Computed values

Q: What does r2SCAN give for CaMnSi (P4/nmm)?
A: The Bader volume averaged over Ca sites is 14.9 Å³, the Bader volume averaged over Mn sites is 14.8 Å³ and the Bader volume averaged over Si sites is 32.5 Å³.

Task: estimate the r2SCAN result for Ca2Cu4InGa3 (P-4m2).
Answer: Bader volume averaged over Ca sites 14.2 Å³, Bader volume averaged over Cu sites 18.2 Å³, Bader volume averaged over In sites 22.4 Å³ and Bader volume averaged over Ga sites 19.7 Å³

Task: estimate the r2SCAN result for Ca2FeSn2 (C2/m).
Answer: Bader volume averaged over Ca sites 15.5 Å³, Bader volume averaged over Fe sites 20.7 Å³ and Bader volume averaged over Sn sites 39.0 Å³

Q: What does r2SCAN give for Ba5(BO3)3Br (C222_1)?
A: The Bader volume averaged over Ba sites is 24.6 Å³, the Bader volume averaged over B sites is 1.8 Å³, the Bader volume averaged over O sites is 16.8 Å³ and the Bader volume averaged over Br sites is 35.4 Å³.

Task: estimate the r2SCAN result for BaCu2Zn3 (Cmcm).
Answer: Bader volume averaged over Ba sites 26.5 Å³, Bader volume averaged over Cu sites 16.0 Å³ and Bader volume averaged over Zn sites 17.5 Å³

Task: estimate the r2SCAN result for RhPdCuIn (F-43m).
Answer: Bader volume averaged over Rh sites 17.1 Å³, Bader volume averaged over Pd sites 16.6 Å³, Bader volume averaged over Cu sites 11.7 Å³ and Bader volume averaged over In sites 14.2 Å³

Q: What does r2SCAN give for Ca5Ge2P (I4/mcm)?
A: The Bader volume averaged over Ca sites is 16.1 Å³, the Bader volume averaged over Ge sites is 37.7 Å³ and the Bader volume averaged over P sites is 45.4 Å³.

Q: What does r2SCAN give for Ba2TlIn (Amm2)?
A: The Bader volume averaged over Ba sites is 31.3 Å³, the Bader volume averaged over Tl sites is 42.8 Å³ and the Bader volume averaged over In sites is 42.6 Å³.

Task: estimate the r2SCAN result for Ni12Ga3Ge (P4/mmm).
Answer: Bader volume averaged over Ni sites 11.0 Å³, Bader volume averaged over Ga sites 10.9 Å³ and Bader volume averaged over Ge sites 12.3 Å³

Q: What does r2SCAN+U give for La2MnCrO6 (P21/c)?
A: The Bader volume averaged over La sites is 17.3 Å³, the Bader volume averaged over Mn sites is 7.4 Å³, the Bader volume averaged over Cr sites is 7.5 Å³ and the Bader volume averaged over O sites is 11.8 Å³.

Q: What does r2SCAN give for PdSn3 (Cmcm)?
A: The Bader volume averaged over Pd sites is 20.4 Å³ and the Bader volume averaged over Sn sites is 24.3 Å³.

Q: What does r2SCAN give for La4Pd3Si (Pmm2)?
A: The Bader volume averaged over La sites is 24.0 Å³, the Bader volume averaged over Pd sites is 28.0 Å³ and the Bader volume averaged over Si sites is 27.8 Å³.

Q: What does r2SCAN+U give for BaSrLaWO6 (P222)?
A: The Bader volume averaged over Ba sites is 23.5 Å³, the Bader volume averaged over Sr sites is 17.6 Å³, the Bader volume averaged over La sites is 17.8 Å³, the Bader volume averaged over W sites is 9.7 Å³ and the Bader volume averaged over O sites is 14.6 Å³.

Q: What does r2SCAN+U give for Li2UBr6 (C2/m)?
A: The Bader volume averaged over Li sites is 4.0 Å³, the Bader volume averaged over U sites is 20.2 Å³ and the Bader volume averaged over Br sites is 40.0 Å³.

Q: What does r2SCAN give for Ni4Al3Si (R3)?
A: The Bader volume averaged over Ni sites is 16.1 Å³, the Bader volume averaged over Al sites is 5.5 Å³ and the Bader volume averaged over Si sites is 12.9 Å³.

Task: estimate the r2SCAN result for CaCo4Sn4Ge2 (I-42m).
Answer: Bader volume averaged over Ca sites 12.9 Å³, Bader volume averaged over Co sites 13.6 Å³, Bader volume averaged over Sn sites 21.7 Å³ and Bader volume averaged over Ge sites 18.7 Å³

Task: estimate the r2SCAN result for Hf2ZrB6 (P6/mmm).
Answer: Bader volume averaged over Hf sites 11.6 Å³, Bader volume averaged over Zr sites 11.6 Å³ and Bader volume averaged over B sites 9.2 Å³

Task: estimate the r2SCAN result for Zn5Ga2Al (Pbam).
Answer: Bader volume averaged over Zn sites 14.9 Å³, Bader volume averaged over Ga sites 17.4 Å³ and Bader volume averaged over Al sites 12.7 Å³

Q: What does r2SCAN give for Ti5NiSb3 (P63/mcm)?
A: The Bader volume averaged over Ti sites is 11.5 Å³, the Bader volume averaged over Ni sites is 16.7 Å³ and the Bader volume averaged over Sb sites is 27.2 Å³.

Task: estimate the r2SCAN result for Sr2AgAu (Pmc2_1).
Answer: Bader volume averaged over Sr sites 22.3 Å³, Bader volume averaged over Ag sites 36.9 Å³ and Bader volume averaged over Au sites 39.9 Å³

Q: What does r2SCAN give for YRhSn3 (I4mm)?
A: The Bader volume averaged over Y sites is 19.2 Å³, the Bader volume averaged over Rh sites is 23.6 Å³ and the Bader volume averaged over Sn sites is 26.3 Å³.

Q: What does r2SCAN give for SrZn3 (Cmcm)?
A: The Bader volume averaged over Sr sites is 21.2 Å³ and the Bader volume averaged over Zn sites is 21.8 Å³.

Q: What does r2SCAN give for Sr3Mn2Sn7 (Cmmm)?
A: The Bader volume averaged over Sr sites is 20.6 Å³, the Bader volume averaged over Mn sites is 18.1 Å³ and the Bader volume averaged over Sn sites is 33.9 Å³.

Q: What does r2SCAN give for Zr2FeP (Amm2)?
A: The Bader volume averaged over Zr sites is 15.0 Å³, the Bader volume averaged over Fe sites is 17.3 Å³ and the Bader volume averaged over P sites is 20.7 Å³.